The (100) surface of CeZnSbO (#129) (d<sub>slab</sub> = 8.2 Å) was studied in GGA-PBEsol, where its surface energy equals 0.8 J/m2. A 2D slab of orthorhombic PdS<sub>2</sub> (#61) (1-layer slab) was studied in rVV10, where its electron affinity equals 4.5 eV. Within AM05, HfZrN<sub>2</sub> (#123) is found to have a density of states within about 0.2 eV of the Fermi level of 0.310 states/eV per atom and a mean Fermi velocity of 10.21 10⁵ m/s. A C atom occupying an As lattice site (next to 1 Ga and 3 In) in CuPt-type InGaAs<sub>2</sub> (substituted fraction x = 1/14) was studied in GGA-PBE (remark: doubtful: it includes the strain energy of another functional's geometry), where its substitution energy equals 2.8 eV. The (010) surface of Ga<sub>3</sub>Al<sub>3</sub>As<sub>3</sub>Bi<sub>2</sub>Sb (#8) (d<sub>slab</sub> = 6.4 Å) was studied in PET-OMat-S (machine-learned potential), where its surface energy equals 0.4 J/m2. In experiments on bulk HfO2 (phase not stated), the band gap is 5.5 eV (bulk). Within PBE0@PBE, the (100) surface of tetragonal HfO<sub>2</sub> (d<sub>slab</sub> = 5.3 Å) is found to have a computed band gap of 4.9 eV. A (110) thin film of BaTe (~10 Å thick, outermost Ba replaced by Sr) was studied in revTPSS, where its ionization energy equals 4.4 eV. A 2D slab of SnPtS<sub>4</sub> (#12) (1-layer slab) was studied in LDA, where its computed smallest direct gap equals 1.649 eV. Within LDA, an O atom occupying a N lattice site (next to 3 Al and 3 Y) in Y<sub>2</sub>ScAlN<sub>4</sub> (#166) (substituted fraction x = 1/16) is found to have a lattice constant a of 3.216 Å, a lattice constant c of 31.32 Å, a mean distance from the doped site to its 6 nearest neighbours of 2.307 Å and a change in volume per atom of -0.314 %. Within r²SCAN, the (100) surface of HfZrS<sub>4</sub> (#119) (d<sub>slab</sub> = 5.1 Å) is found to have an electron affinity of 4.9 eV. A 2D slab of VSnS<sub>2</sub>Se<sub>2</sub> (#12) (1-layer slab) was studied in PBE+D3(BJ), where its mean distance to the nearest neighbour equals 2.469 Å, its height between the outermost atoms equals 3.296 Å, its lattice constant a equals 3.414 Å and its lattice constant b equals 6.438 Å. Co<sub>8</sub>As<sub>3</sub>P (#6) was studied in GGA-PBEsol, where its density equals 9.039 g/cm³, its mean distance to the nearest neighbour equals 2.245 Å, its lattice constant a equals 5.474 Å, its lattice constant b equals 3.579 Å, its lattice constant c equals 6.819 Å and its β of the conventional cell equals 90.29 °.